Within DD-r²SCAN, a Ta atom occupying a Ga lattice site in gallium arsenide (GaAs) (spin-polarized, total moment 0 μB at charge state +2 and 1 μB at charge state +1) (remark: such values missed their lab check) is found to have a relaxation energy (charge +2, from the geometry of charge +1) of 0.11 eV, a Huang Rhys factor (charge +2, from the geometry of charge +1) of 5.0, an effective phonon energy (charge +2, along the +2/+1 configuration coordinate) of 21 meV, a relaxation energy (charge +1, from the geometry of charge +2) of 0.11 eV, a Huang Rhys factor (charge +1, from the geometry of charge +2) of 4.9 and an effective phonon energy (charge +1, along the +2/+1 configuration coordinate) of 22 meV.
Sn on Hf's site next to interstitial H in monoclinic HfO2 [P21/c] (net spin 0 μB at charge +1 and 1 μB at charge 0) was studied in HSE (remark: one charge is never the lowest (negative U); such values missed their lab check), where its relaxation energy (charge +1, from the geometry of charge 0) equals 1.36 eV, its Huang Rhys factor (charge +1, from the geometry of charge 0) equals 25, its effective phonon energy (charge +1, along the +1/0 configuration coordinate) equals 50 meV, its relaxation energy (charge 0, from the geometry of charge +1) equals 1.13 eV, its Huang Rhys factor (charge 0, from the geometry of charge +1) equals 24 and its effective phonon energy (charge 0, along the +1/0 configuration coordinate) equals 42 meV.
A C atom occupying an O lattice site in zinc oxide (ZnO) (spin-polarized, total moment 0 μB at charge state +4 and 1 μB at charge state +3) was studied in DD-r²SCAN (remark: the same atoms are lower as another defect; one charge is never the lowest (negative U); an unsure charge correction; from an extrapolated curve; such values missed their lab check), where its relaxation energy (charge +3, from the geometry of charge +4) equals 1.08 eV and its Huang Rhys factor (charge +3, from the geometry of charge +4) equals 57.
Within HISS, the H–O complex (H_i–O_N) in β-silicon nitride (3-fold Si-coordinated N site, mean distance 1.74 Å, total magnetic moment 1 μB for q = -1 and 0 μB for q = -2, metastable configuration for q = -1) (remark: one charge is never the lowest (negative U); it has rearranged away from the named sites; the pair isn't bound at some charges; such values missed their lab check) is found to have a relaxation energy (charge -1, from the geometry of charge -2) of 2.02 eV and a relaxation energy (charge -2, from the geometry of charge -1) of 2.14 eV.
Within HSE, a Sn atom occupying an As lattice site in luzonite-type Ga3AlAs4 (ordered alloy) (remark: unreliable, as a larger cell changes the relaxation energy greatly; not checked against measurements) is found to have a relaxation energy (electron capture at charge 0) of 0.29 eV and a mean phonon energy (electron capture at charge 0) of 32 meV.
Within HSE, the vacancy–B complex (Vac_Si–B_Si) in zinc-blende SiGe [F-43m] (ordered alloy, total magnetic moment 0 μB for q = +1 and 1 μB for q = 0) (remark: the same atoms are lower as another defect; such values missed their lab check) is found to have a relaxation energy (charge +1, from the geometry of charge 0) of 0.13 eV, a Huang Rhys factor (charge +1, from the geometry of charge 0) of 13, an effective phonon energy (charge +1, along the +1/0 configuration coordinate) of 10 meV, a relaxation energy (charge 0, from the geometry of charge +1) of 0.11 eV, a Huang Rhys factor (charge 0, from the geometry of charge +1) of 13 and an effective phonon energy (charge 0, along the +1/0 configuration coordinate) of 9 meV.
Within r²SCAN, the H–vacancy complex (H_i–Vac_Ga) in monoclinic gallium oxide (4-fold O-coordinated Ga site, mean distance 1.84 Å, total magnetic moment 1 μB for q = -1 and 0 μB for q = -2, metastable configuration for q = -2) (remark: such values missed their lab check) is found to have a relaxation energy (charge -1, from the geometry of charge -2) of 0.90 eV, a Huang Rhys factor (charge -1, from the geometry of charge -2) of 21, an effective phonon energy (charge -1, along the -1/-2 configuration coordinate) of 34 meV, a relaxation energy (charge -2, from the geometry of charge -1) of 1.16 eV, a Huang Rhys factor (charge -2, from the geometry of charge -1) of 26 and an effective phonon energy (charge -2, along the -1/-2 configuration coordinate) of 39 meV.
A complex of a vanadium atom occupying a Si lattice site and a Sc atom occupying a Si lattice site in 4H-silicon carbide [P63mc] (Si(k) and Si(k) sites, total magnetization 1 μ_B (q = -1) and 2 μ_B (q = -2)) was studied in DD-r²SCAN (remark: the pair isn't bound at some charges; such values missed their lab check), where its relaxation energy (charge -1, from the geometry of charge -2) equals 0.42 eV, its Huang Rhys factor (charge -1, from the geometry of charge -2) equals 5.2, its effective phonon energy (charge -1, along the -1/-2 configuration coordinate) equals 74 meV, its relaxation energy (charge -2, from the geometry of charge -1) equals 0.41 eV, its Huang Rhys factor (charge -2, from the geometry of charge -1) equals 5.3 and its effective phonon energy (charge -2, along the -1/-2 configuration coordinate) equals 70 meV.